DFT results

We ran PW91 on Ge5Si9 in Cm, #8 (under +2.4% shear between [001] and [010]) and found that its electron effective mass is 0.25 m0.
When ordered Sn0.25Si0.75O2 in C2/m, #12 is calculated with r²SCAN, the electron effective mass is 0.39 m0.